First-principles data

r²SCAN predicts that Nb substituting for Ta in Ta2V3Ni (R-3m) (1 in 8) has a density of states within about 0.4 eV of the Fermi level of 1.069 states/eV per atom. r²SCAN predicts that an antimony atom occupying a germanium lattice site in Sc<sub>2</sub>GeTe (P6<sub>3</sub>/mmc) (sublattice concentration 1/8) has a density of states within about 0.4 eV of the Fermi level of 0.261 states/eV per atom. r²SCAN predicts that the Zr<sub>3</sub>In(0001) surface (P6<sub>3</sub>/mmc) (10.3 Å thick film) has a mean distance to the nearest neighbour of 3.082 Å, a distance between the film's outermost nuclei of 7.936 Å and a shortest distance between two atoms of 3.057 Å. r²SCAN gives the Ca<sub>2</sub>Ni<sub>3</sub>O<sub>8</sub>(110) surface (C2/m) (15.0 Å thick film) a surface energy of 1.24 J/m2. PET-MAD-S 1.6 (machine-learned potential) gives InAlBSb<sub>3</sub> (Imm2) (remark: without LO-TO splitting) a top optical phonon of 495 cm-1. HSE06 gives a neutral Hf vacancy in HfCu4Zn (F-43m) (24-atom cell, from the pure elements) (remark: doubtful: it includes the strain energy of another functional's geometry) a defect formation energy of 2.37 eV. LDA predicts that a (110)-oriented film of Zr<sub>2</sub>NbAg (approximately 7 Å thick, with Cd on the outermost Ag sites) has a density of states within about 0.2 eV of the Fermi level of 1.239 states/eV per atom. r²SCAN predicts that the (101) surface of Zr4Ag (I4/mmm) (9.4 Å film) has a work function of 3.37 eV. r²SCAN gives neutral antisite aluminum on the iodine sublattice (next to 1 I and 4 La) in La<sub>3</sub>Al<sub>2</sub>I<sub>2</sub> (P-1) (supercell size: 28 atoms) a density of states within about 0.4 eV of the Fermi level of 0.597 states/eV per atom. HSE06 predicts that a neutral B-on-C antisite (site 2 of 2) in LaYBC2 (I4mm) (25-atom cell) has a density of states within about 0.4 eV of the Fermi level of 0.232 states/eV per atom. LDA predicts that the (110) surface of Pb3SnSe4 (P4/mmm) (6.1 Å film) has a calculated smallest direct gap of 1.192 eV. r2SCAN+rVV10 predicts that a tellurium atom occupying a bromine lattice site (4-fold site) in Na<sub>2</sub>FeBr<sub>4</sub> (Cmmm) (sublattice concentration 1/16) has a net spin moment of the cell of 17 μB.